Q: What does harmonic transition-state theory on optB88-vdW//rev-vdW-DF2 give for the reaction MoH(cyclo[CCHCHCHCH])(CO)3* → MoH(CO)3* + cyclo[CCHCHCHCH]* on Mo(110) (remark: the same calculation in rev-vdW-DF2 missed its lab check on barriers; an adsorbate's ring lies on the surface, and has nearly left its metal; the barrier may be far too high, as the path may not begin at the reactant's lowest pose)?
A: The log10 of the forward rate constant in s⁻¹ (200 °C) is 5.8, the log10 of the forward rate constant in s⁻¹ (300 °C) is 7.1 and the log10 of the forward rate constant in s⁻¹ (400 °C) is 8.0.

Q: What does harmonic transition-state theory on r2SCAN+rVV10//rev-vdW-DF2 give for the reaction Cu(P(CH3)3)(acac)* + H* → Cu(P(CH3)3)* + Hacac* on Al/Cu-terminated η2-CuAl(001) (axes b < c < a) (Hacac: acetylacetone (enol), acac: acetylacetonate) (remark: the same calculation in rev-vdW-DF2 missed its lab check on barriers; the path's real top is probably higher; only an estimate, as no saddle converged)?
A: The log10 of the forward rate constant in s⁻¹ (200 °C, per site at unit coverages) is -3.7, the log10 of the forward rate constant in s⁻¹ (300 °C, per site at unit coverages) is -0.8, the log10 of the forward rate constant in s⁻¹ (400 °C, per site at unit coverages) is 1.3 and the log10 of the backward rate constant in s⁻¹ (300 °C, per site at unit coverages) is -0.6.

Task: estimate the DFT (LDA) result for a SnSSe/GaSe van der Waals bilayer in AbbA CaB stacking, upper SnSSe layer with Se facing GaSe, S facing vacuum and Sn in between (sites labeled bottom to top, uppercase for anions and lowercase for cations, strained to the same lattice parameter) (remark: not checked against measurements).
Answer: valence band maximum relative to the vacuum above -6.148 eV and conduction band minimum relative to the vacuum above -5.645 eV

Task: estimate the DFT-r2SCAN result for Ag on an interfacial Si site (coincidence interface, Si-terminated CoSi2(111) / β-Si3N4(0001)) (preferred site, area per solute 0.49 nm², surface cell ratio 4:1, relative rotation 0°, residual Si3N4 strain -1.2% / -1.2%) (remark: an idealized interface, with no sites tried inside the Si3N4).
Answer: shortest Ag-Si distance from the solute 2.38 Å, shortest Ag-Co distance from the solute 2.48 Å, Bader charge of the Ag solute -0.21 e and Voronoi volume of the Ag solute 15.1 Å³